When a sheet of NbWMoS6 is calculated with DFT (PBEsol), the DOS near E_F (about ±0.2 eV) is 0.356 states/eV per atom. We ran rSCAN on Mo2WTa (space group Fm-3m) and found that its cell volume per atom is 16.1 Å³/atom. When AuMg5 (space group R32) is calculated with WC, the DOS near E_F (about ±0.2 eV) is 0.311 states/eV per atom. When Mo5WNb (space group Fmm2) (-1.6% strain applied along the [001] axis) is calculated with DFT (PBEsol), the unit cell dimension a is 3.157 Å, the length of lattice vector b is 4.487 Å, the c is 30.72 Å, the calculated density is 11.55 g/cm^3, the mean distance to the closest neighbouring atom is 2.688 Å and the shortest W nearest-neighbour distance is 2.685 Å.